Calculated properties

Within DD-r2SCANH, Lu2Hf2O7 [C2/m] (on the lattice of La2Hf2O7) is found to have a calculated minimum direct energy gap of 6.848 eV.

Mo$_4$N$_3$ [I4/mmm, no. 139] was studied in GGA-PBEsol (remark: without LO-TO splitting), where its highest-frequency Γ mode without LO–TO splitting equals 623 cm⁻¹.

Zr$_2$TiGeO$_8$ [Imm2, no. 44] was studied in HSE06 hybrid DFT, where its calculated electronic band gap equals 3.81 eV.

Experiment gives unstrained Cu2ZnSiTe4 (tetragonal, I-42m) a band gap of 1.47 eV. stannite Cu$_2$ZnSiTe$_4$ [I$\bar{4}$2m, no. 121] (+0.75% uniaxial strain along [110]) was studied in HSE06 hybrid DFT, where its calculated electronic band gap equals 1.06 eV.

ZrRh2Li [P4/mmm] was studied in HSE12s, where its min. optical phonon freq. at Γ (imag. as negative) equals 133.7 cm⁻¹.

RbAuF$_6$ [R$\bar{3}$m, no. 166] was studied in CAM-B3LYP, where its cell volume per atom equals 16.9 Å³/atom.

Mg2Al2Se5 [P-3m1] was studied in rVV10 (remark: without LO-TO splitting), where its highest-frequency Γ mode without LO–TO splitting equals 446 cm⁻¹.

Within SevenNet-l3i5 (machine-learned potential), Au$_2$In$_2$BiSb [R3m, no. 160] is found to have a min. optical phonon freq. at Γ (imag. as negative) of 22.30 cm⁻¹.

Rb$_2$ThPbSeS$_3$ [Pm, no. 6] (on the lattice of K2ThPbSeS3) was studied in r2SCAN meta-GGA, where its static dielectric constant equals 16.0.

Within GGA-PBEsol, WRuAl [P3$_1$12, no. 151] is found to have a cell volume per atom of 14.4 Å³/atom.

Within rev-vdW-DF2, GaAl$_3$P$_2$Sb$_2$ [P$\bar{4}$m2, no. 115] (remark: doubtful: the pseudopotential, basis or grid may have caused an error) is found to have a min. optical phonon freq. at Γ (imag. as negative) of -143.5 cm⁻¹.

PtRh2DyB [#123] was studied in PET-OMat-S (machine-learned potential), where its bulk elastic modulus equals 183 GPa.

W$_3$Nb [Ama2, no. 40] was studied in rMS-RPBEl (remark: doubtful), where its density of states within about 0.2 eV of the Fermi energy equals 0.682 states/eV per atom.

Within HSE06 hybrid DFT, NiAlGa [Amm2, no. 38] (on the lattice of NiZnGa) is found to have a calculated electronic band gap of 0.00 eV.

Within DFT-LDA, NaBaTeF [P4/nmm, no. 129] (remark: doubtful: it includes the strain energy of another functional's geometry) is found to have an enthalpy of formation of -2.32 eV/atom.

Ru$_7$Al [P$\bar{6}$m2, no. 187] was studied in GGA-PBEsol, where its cell volume per atom equals 13.4 Å³/atom.